First-principles data

Calculations on an In atom (bonded to 5 O; 3.40 Å from the defect) at interstitial H (charge -1; as H on metal; nearest metals Zn at 1.6 Å, Zn at 2.0 Å, Zn at 2.6 Å, Ga at 3.1 Å and Ga at 3.2 Å) in low-density a-InGaZnO₄ (ρ = 5.53 g/cm³) with r2SCAN meta-GGA (remark: such values missed their lab check, which had only other elements; a learned potential made the glass; usually not the lowest form at this charge) yield a QCC C_Q for In-115 of 118 MHz and an asymmetry parameter η of the electric field gradient tensor of 0.70.